[HSE06+BSE] trigonal MgZn₅O₆ (magnesium zinc oxide) (P3̄m1, No. 164), uniaxial [0001] strain of +1%, laterally clamped: refractive index at 589 nm including excitonic effects = 2.109
[HSE06+BSE] tetragonal Sn₂SiGeO₈ (I4̄m2, No. 119): refractive index at 589 nm including excitonic effects = 1.996